LDA (VWN) gives V3B4 (space group Immm) (at 6 GPa) an average DOS within approximately ±0.2 eV of the Fermi level of 0.405 states/eV per atom.
r2SCAN-L gives CeRu2As2 (space group I4/mmm) an average DOS within approximately ±0.2 eV of the Fermi level of 1.085 states/eV per atom, a near-EF spin polarization of 53.69 % and a maximum spin magnetic moment on a single atom of 0.838 Bohr magnetons.
DFT (PBEsol) gives Y4Pt3Ga (space group Pmm2) (biaxially strained by +1% in the (001) plane) an average DOS within approximately ±0.2 eV of the Fermi level of 0.653 states/eV per atom, an energy difference ΔE with respect to the unstrained lattice of 1.607 meV/atom and an average in-plane stress (σxx + σyy)/2 (tensile > 0) of 1.259 GPa.
BLYP gives PtIr4Al5 (space group P4/m) an average DOS within approximately ±0.2 eV of the Fermi level of 0.423 states/eV per atom.
HISS predicts that HfTiW2Si2 (space group Amm2) has an average DOS within approximately ±0.2 eV of the Fermi level of 0.309 states/eV per atom.
DFT (PBEsol) gives Mg2ZnSb2 (space group Ibam) an average DOS within approximately ±0.2 eV of the Fermi level of 0.177 states/eV per atom.
DFT (PBEsol) gives Ca5Pb4Al (space group P4/mmm) (at 2 GPa) an average DOS within approximately ±0.2 eV of the Fermi level of 0.376 states/eV per atom.
rev-vdW-DF2 predicts that VSn2S3Te2Se (space group Cm) (remark: doubtful) has an average DOS within approximately ±0.2 eV of the Fermi level of 0.434 states/eV per atom.